DFT results

Calculations on At<sub>6</sub>Cs<sub>2</sub>KSc [Fm-3m] with r²SCAN+rVV10 shifted to the HSE06 gap yield an E<sub>onset</sub> (direct absorption, α = 10/μm) of 3.52 eV, a direct absorption coefficient at 589 nm of 0.00 per μm and a photovoltaic efficiency limit of a 0.5 μm film from direct optical transitions of 2.4 %.
With r²SCAN+U shifted to the HSE06 gap, we obtain for FeO<sub>5</sub>V<sub>2</sub> [Cmcm] an E<sub>onset</sub> (direct absorption, α = 10/μm) of 1.57 eV and a photovoltaic efficiency limit of a 0.5 μm film from direct optical transitions of 26.3 %.
Calculations on C16H8Cl2Cu2N4O2 [P-1] with r²SCAN+rVV10 shifted to the HSE06 gap yield an E<sub>onset</sub> (direct absorption, α = 10/μm) of 1.02 eV.
Calculations on Cs3BiSe3 [P213] with r²SCAN+rVV10 shifted to the HSE06 gap yield an E<sub>onset</sub> (direct absorption, α = 10/μm) of 2.96 eV, a direct absorption coefficient at 589 nm of 0.00 per μm and a photovoltaic efficiency limit of a 0.5 μm film from direct optical transitions of 6.6 %.
Calculations on cubic CaF<sub>6</sub>Hf with r²SCAN shifted to the HSE06 gap yield an E<sub>onset</sub> (direct absorption, α = 10/μm) of 10.20 eV, a direct absorption coefficient at 589 nm of 0.00 per μm and a photovoltaic efficiency limit of a 0.5 μm film from direct optical transitions of 0.0 %.
With r²SCAN shifted to the HSE06 gap with spin–orbit coupling, we obtain for Br<sub>8</sub>Na<sub>6</sub>Pb [Fm-3m] an E<sub>onset</sub> (direct absorption, α = 10/μm) of 4.13 eV, a direct absorption coefficient at 589 nm of 0.00 per μm and a photovoltaic efficiency limit of a 0.5 μm film from direct optical transitions of 0.0 %.
With r²SCAN shifted to the HSE06 gap, we obtain for Cs2AgLuF6 [Fm-3m] an E<sub>onset</sub> (direct absorption, α = 10/μm) of 7.91 eV, a direct absorption coefficient at 589 nm of 0.00 per μm and a photovoltaic efficiency limit of a 0.5 μm film from direct optical transitions of 0.0 %.
With r²SCAN shifted to the HSE06 gap, we obtain for CdH<sub>6</sub>LaRe [F-43m] an E<sub>onset</sub> (direct absorption, α = 10/μm) of 3.01 eV, a direct absorption coefficient at 589 nm of 0.00 per μm and a photovoltaic efficiency limit of a 0.5 μm film from direct optical transitions of 3.8 %.
Calculations on FeC4PH12Br4 [F-43m] with r²SCAN+rVV10 shifted to the HSE06 gap yield an E<sub>onset</sub> (direct absorption, α = 10/μm) of 3.64 eV, a direct absorption coefficient at 589 nm of 0.00 per μm and a photovoltaic efficiency limit of a 0.5 μm film from direct optical transitions of 2.1 %.
With r²SCAN shifted to the HSE06 gap, we obtain for F<sub>6</sub>Fr<sub>2</sub>GdRb [Fm-3m] an E<sub>onset</sub> (direct absorption, α = 10/μm) of 9.21 eV, a direct absorption coefficient at 589 nm of 0.00 per μm and a photovoltaic efficiency limit of a 0.5 μm film from direct optical transitions of 0.0 %.
Calculations on AgBr<sub>6</sub>CeFr<sub>2</sub> [Fm-3m] with r²SCAN+U shifted to the HSE06 gap yield an E<sub>onset</sub> (direct absorption, α = 10/μm) of 6.90 eV, a direct absorption coefficient at 589 nm of 0.00 per μm and a photovoltaic efficiency limit of a 0.5 μm film from direct optical transitions of 0.0 %.
With r²SCAN+U shifted to the HSE06 gap, we obtain for F<sub>8</sub>Na<sub>6</sub>V [Fm-3m] an E<sub>onset</sub> (direct absorption, α = 10/μm) of 8.72 eV, a direct absorption coefficient at 589 nm of 0.00 per μm and a photovoltaic efficiency limit of a 0.5 μm film from direct optical transitions of 0.0 %.
With r²SCAN+U shifted to the HSE06 gap, we obtain for CoCs<sub>2</sub>F<sub>6</sub>K [Immm] an E<sub>onset</sub> (direct absorption, α = 10/μm) of 5.26 eV, a direct absorption coefficient at 589 nm of 0.00 per μm and a photovoltaic efficiency limit of a 0.5 μm film from direct optical transitions of 0.0 %.
With r²SCAN shifted to the HSE06 gap, we obtain for CaCoH<sub>6</sub>K [F-43m] an E<sub>onset</sub> (direct absorption, α = 10/μm) of 5.97 eV, a direct absorption coefficient at 589 nm of 0.00 per μm and a photovoltaic efficiency limit of a 0.5 μm film from direct optical transitions of 0.0 %.
With r²SCAN shifted to the HSE06 gap, we obtain for CoH<sub>6</sub>K<sub>2</sub>Na [Fm-3m] an E<sub>onset</sub> (direct absorption, α = 10/μm) of 5.87 eV, a direct absorption coefficient at 589 nm of 0.00 per μm and a photovoltaic efficiency limit of a 0.5 μm film from direct optical transitions of 0.0 %.
With r²SCAN+rVV10 shifted to the HSE06 gap, we obtain for Fr<sub>2</sub>I<sub>6</sub>LiSm [Fm-3m] an E<sub>onset</sub> (direct absorption, α = 10/μm) of 4.29 eV, a direct absorption coefficient at 589 nm of 0.00 per μm and a photovoltaic efficiency limit of a 0.5 μm film from direct optical transitions of 0.0 %.
Calculations on AcGa<sub>4</sub>Mn<sub>3</sub>O<sub>12</sub> [Im-3] with r²SCAN+U shifted to the HSE06 gap yield an E<sub>onset</sub> (direct absorption, α = 10/μm) of 4.63 eV, a direct absorption coefficient at 589 nm of 0.00 per μm and a photovoltaic efficiency limit of a 0.5 μm film from direct optical transitions of 0.0 %.
With r²SCAN+rVV10 shifted to the HSE06 gap, we obtain for tetragonal AuBr<sub>3</sub>Cs perovskite an E<sub>onset</sub> (direct absorption, α = 10/μm) of 0.85 eV and a photovoltaic efficiency limit of a 0.5 μm film from direct optical transitions of 23.4 %.
Calculations on BaCu<sub>3</sub>F<sub>12</sub>Na<sub>4</sub> [Im-3] with r²SCAN shifted to the HSE06 gap yield an E<sub>onset</sub> (direct absorption, α = 10/μm) of 7.71 eV, a direct absorption coefficient at 589 nm of 0.00 per μm and a photovoltaic efficiency limit of a 0.5 μm film from direct optical transitions of 0.0 %.
With r²SCAN+rVV10 shifted to the HSE06 gap, we obtain for Br<sub>6</sub>CdCl<sub>2</sub>Na<sub>6</sub> [Fm-3m] an E<sub>onset</sub> (direct absorption, α = 10/μm) of 5.58 eV, a direct absorption coefficient at 589 nm of 0.00 per μm and a photovoltaic efficiency limit of a 0.5 μm film from direct optical transitions of 0.0 %.
With r²SCAN+rVV10 shifted to the HSE06 gap, we obtain for Br<sub>6</sub>RbTa [F-43m] an E<sub>onset</sub> (direct absorption, α = 10/μm) of 3.26 eV, a direct absorption coefficient at 589 nm of 0.00 per μm and a photovoltaic efficiency limit of a 0.5 μm film from direct optical transitions of 5.7 %.
Calculations on AuBa<sub>2</sub>LaO<sub>6</sub> [Fm-3m] with r²SCAN shifted to the HSE06 gap yield an E<sub>onset</sub> (direct absorption, α = 10/μm) of 4.02 eV, a direct absorption coefficient at 589 nm of 0.00 per μm and a photovoltaic efficiency limit of a 0.5 μm film from direct optical transitions of 0.4 %.
Calculations on Al<sub>3</sub>O<sub>8</sub>Pb<sub>2</sub>Sm [Pn-3m] with r²SCAN shifted to the HSE06 gap yield an E<sub>onset</sub> (direct absorption, α = 10/μm) of 5.04 eV, a direct absorption coefficient at 589 nm of 0.00 per μm and a photovoltaic efficiency limit of a 0.5 μm film from direct optical transitions of 0.0 %.
Calculations on Ga<sub>3</sub>O<sub>12</sub>Sc<sub>2</sub>Y<sub>3</sub> garnet with r²SCAN shifted to the HSE06 gap yield an E<sub>onset</sub> (direct absorption, α = 10/μm) of 7.03 eV, a direct absorption coefficient at 589 nm of 0.00 per μm and a photovoltaic efficiency limit of a 0.5 μm film from direct optical transitions of 0.0 %.
With r²SCAN shifted to the HSE06 gap, we obtain for Ba<sub>2</sub>O<sub>6</sub>SnTi [Fm-3m] an E<sub>onset</sub> (direct absorption, α = 10/μm) of 4.89 eV, a direct absorption coefficient at 589 nm of 0.00 per μm and a photovoltaic efficiency limit of a 0.5 μm film from direct optical transitions of 0.0 %.
Calculations on LaO<sub>6</sub>SbSr<sub>2</sub> [Fm-3m] with r²SCAN shifted to the HSE06 gap yield an E<sub>onset</sub> (direct absorption, α = 10/μm) of 6.73 eV, a direct absorption coefficient at 589 nm of 0.00 per μm and a photovoltaic efficiency limit of a 0.5 μm film from direct optical transitions of 0.0 %.
Calculations on F<sub>6</sub>TiZn [Fm-3m] with r²SCAN shifted to the HSE06 gap yield an E<sub>onset</sub> (direct absorption, α = 10/μm) of 7.52 eV, a direct absorption coefficient at 589 nm of 0.00 per μm and a photovoltaic efficiency limit of a 0.5 μm film from direct optical transitions of 0.0 %.
Calculations on AgF<sub>6</sub>P [Fm-3m] with r²SCAN shifted to the HSE06 gap yield an E<sub>onset</sub> (direct absorption, α = 10/μm) of 8.96 eV, a direct absorption coefficient at 589 nm of 0.00 per μm and a photovoltaic efficiency limit of a 0.5 μm film from direct optical transitions of 0.0 %.
With r²SCAN shifted to the HSE06 gap, we obtain for Sm3Ga5O12 [Ia-3d] an E<sub>onset</sub> (direct absorption, α = 10/μm) of 6.31 eV, a direct absorption coefficient at 589 nm of 0.00 per μm and a photovoltaic efficiency limit of a 0.5 μm film from direct optical transitions of 0.0 %.
With r²SCAN+U shifted to the HSE06 gap, we obtain for Rb2ZnCoF6 [Fm-3m] an E<sub>onset</sub> (direct absorption, α = 10/μm) of 7.36 eV, a direct absorption coefficient at 589 nm of 0.00 per μm and a photovoltaic efficiency limit of a 0.5 μm film from direct optical transitions of 0.0 %.
Calculations on Na<sub>3</sub>O<sub>5</sub>Os [P3<sub>1</sub>21] with r²SCAN shifted to the HSE06 gap yield an E<sub>onset</sub> (direct absorption, α = 10/μm) of 1.99 eV, a direct absorption coefficient at 589 nm of 33 per μm and a photovoltaic efficiency limit of a 0.5 μm film from direct optical transitions of 17.0 %.
With r²SCAN+U shifted to the HSE06 gap, we obtain for Be<sub>3</sub>Mn<sub>4</sub>O<sub>12</sub>SeSi<sub>3</sub> [P-43n] an E<sub>onset</sub> (direct absorption, α = 10/μm) of 5.62 eV, a direct absorption coefficient at 589 nm of 0.00 per μm and a photovoltaic efficiency limit of a 0.5 μm film from direct optical transitions of 0.0 %.